Computed values

Compound	Symmetry	Functional	Remark	E<sub>form</sub> [eV per atom]	experimental value
RuSi<sub>2</sub> (ruthenium silicide)	Fm-3m	MACE-MPA-0 (machine-learned potential)	-	-0.26	RuSi2 (phase not stated): formation enthalpy = -16 kcal/mol, or -0.231 eV/atom (298 K)
Sn<sub>2</sub>TiSiO<sub>6</sub>	R3	optB86b-vdW	doubtful: it includes the strain energy of another functional's geometry	-2.41	-